{"compound": "Al4YZn", "space_group": "P-3m1", "method": "vdW-DF3-opt2", "DOS within ~0.4 eV of E_F [states/eV per atom]": 0.478}
{"compound": "Pt2MnMg", "space_group": "Pmmm", "system": "at 3 GPa", "method": "LDA (VWN)", "DOS within ~0.4 eV of E_F [states/eV per atom]": 0.399, "largest local magnetic moment (spin contribution) [μ_B]": 3.760}
{"compound": "Zn5AlV2", "space_group": "C222", "method": "AM05", "DOS within ~0.4 eV of E_F [states/eV per atom]": 0.780, "spin polarisation near the Fermi level [%]": -2.83, "largest local magnetic moment (spin contribution) [μ_B]": 1.666}
{"compound": "Sr3CaPt6Zn2", "space_group": "R3m", "method": "PBEsol", "DOS within ~0.4 eV of E_F [states/eV per atom]": 0.348, "Voigt–Reuss–Hill shear modulus [GPa]": 48.82, "VRH-averaged elastic modulus E [GPa]": 128.3, "maximum zone-centre vibrational frequency of the computational cell [cm-1]": 221.5, "enthalpy of mixing ΔH_mix from the R-3m end members Ca2Pt3Zn and Sr2Pt3Zn [meV per atom]": 3.872, "Poisson's ratio (Hill)": 0.314}
{"compound": "Ni2CaP2", "space_group": "Fmmm", "system": "on the lattice of SmNi2P2", "method": "PBEsol", "DOS within ~0.4 eV of E_F [states/eV per atom]": 0.521, "maximum zone-centre vibrational frequency of the computational cell [cm-1]": 362.8}
{"compound": "WPO4", "space_group": "Amm2", "method": "HSE06", "DOS within ~0.4 eV of E_F [states/eV per atom]": 0.247}
{"compound": "Zr2Lu3YP6", "space_group": "Amm2", "system": "-0.75% biaxial strain in the (010) plane", "method": "r2SCAN+SOC", "DOS within ~0.4 eV of E_F [states/eV per atom]": 0.251}
{"compound": "GaInCd3MgCa6", "space_group": "I4mm", "method": "PBEsol", "DOS within ~0.4 eV of E_F [states/eV per atom]": 0.609, "maximum zone-centre vibrational frequency of the computational cell [cm-1]": 207.0, "enthalpy of mixing ΔH_mix from the I4mm end members Ca6MgCd3Ga2 and Ca6MgCd3In2 [meV per atom]": 5.046}
{"compound": "SrPdAuSi2", "space_group": "F222", "method": "PBEsol", "DOS within ~0.4 eV of E_F [states/eV per atom]": 0.445}
{"compound": "AlCuAgTe3", "space_group": "P1", "system": "on the lattice of AgMnAlTe3", "method": "optB86b-vdW", "DOS within ~0.4 eV of E_F [states/eV per atom]": 0.547}
{"compound": "NbSe2", "space_group": "R-3m", "method": "HSEsol", "DOS within ~0.4 eV of E_F [states/eV per atom]": 0.458}
{"compound": "Ca2Ir2GaSi", "space_group": "P4mm", "method": "r2SCAN", "DOS within ~0.4 eV of E_F [states/eV per atom]": 0.389}